Pd6AgAlGa in Fmm2 by r2SCAN meta-GGA -> mean distance from Ga to its 12 nearest neighbours 2.743 Å
Li10C19PO20 in Cm by HSE06 hybrid DFT -> lattice constant a 13.36 Å, lattice constant b 9.514 Å, lattice constant c 9.218 Å
ErCoSi2 (erbium cobalt silicide) in Cmcm by PBEsol+SOC -> density of states within about 0.2 eV of the Fermi level 1.948 states/eV per atom, largest spin moment on one atom 2.415 μB, largest orbital moment on one atom, in size 3.370 μB
Pd4Ni5 in I4/mmm, (100) surface, 7.8 Å film by GGA-PBEsol -> surface energy 2.24 J/m²
Fe2Pd8Au, (001) film, about 12 Å thick (on the ordered crystal's own axes), with Ni for the outermost Pd by GGA-PBEsol -> work function 4.55 eV
NaSnF2Br in P2_1/m, (001) surface plane, 7.7 Å film by MS0 (remark: doubtful: it includes the strain energy of another functional's geometry) -> surface energy 0.20 J/m²
FeRhCoGa intermetallic in F-43m by DFT-LDA -> magnetic moment 1.15 μB per atom
Hf2TiCrN4 (hafnium titanium chromium nitride) in I-4m2, (100) surface plane, 10.9 Å film by r2SCAN meta-GGA (remark: doubtful) -> mean distance to the nearest neighbour 2.125 Å, distance between the film's outermost nuclei 8.968 Å, shortest distance between two atoms 2.062 Å
ordered WSi1.5Ge0.5 in Amm2, (010) surface plane, 4.6 Å film by r2SCAN meta-GGA -> surface energy 2.16 J/m²
Ba6ZrO8 (barium zirconium oxide) in Fm-3m by SevenNet-l3i5 (machine-learned potential) -> volume 21.6 Å³ per atom
KCuZrSe3 (potassium copper zirconium selenide) in Cmcm, arsenic substitutional on selenium (3-fold site), 1 in 18 by GGA-PBEsol -> substitution energy 1.73 eV
Ag3Cu intermetallic in P4/nmm, (101) surface plane, 8.4 Å film by vdW-DF-C09 -> work function 4.29 eV
tetragonal SnTiO3, aluminum substitutional on tin, 25% Al by r²SCAN+rVV10 -> net spin moment of the cell 1 μB, largest spin moment on one atom 0.274 μB
LiCaCl3 in R3c, neutral Li-on-Ca antisite, 40-atom cell by HSE06 hybrid DFT -> calculated widest gap near the Fermi level 6.885 eV, calculated gap between filled and empty levels 0.156 eV, net spin moment of the cell 1 μB, largest spin moment on one atom 0.129 μB
Mg2Rh intermetallic in P-62m by PET-OMat-S (machine-learned potential) -> lowest optical phonon at the zone centre (negative if imaginary) 37.66 cm⁻¹
Ba3Ru2NiO9 in P-3m1, neutral Ba vacancy (site 1 of 2), 30-atom cell by GGA-PBEsol (remark: not the ground state) -> density of states within about 0.4 eV of the Fermi level 0.667 states/eV per atom, spin polarisation near the Fermi level -3.94 %, net spin moment of the cell 0.372 μB, largest spin moment on one atom 0.227 μB